Computed values

| Compound | Space group | Case | Method | Remark | Result |
|---|---|---|---|---|---|
| BaSnO3 | Imma | +0.8% uniaxial strain along [001] | PBEsol | - | first-shell Sn bond distance (max.) 2.074 Å |
| SnGe$_2$SiO$_8$ | Pmm2, #25 | - | PBEsol | - | ΔH$_f$ -1.93 eV per atom |
| Co$_2$Pt$_3$Si$_{10}$ | I4/mmm, #139 | -2.4% (001) biaxial strain | PBEsol | - | DOS near E$_F$ (about ±0.4 eV) 0.183 states/eV per atom; E(ε) − E(0) 9.031 meV per atom; half-trace of the in-plane stress tensor (compression negative) -4.218 GPa |
| Zr$_4$CAs$_4$ | I4/mmm, #139 | - | PBE | without LO-TO splitting | highest phonon wavenumber at q = 0 (without LO–TO splitting) 355 1/cm |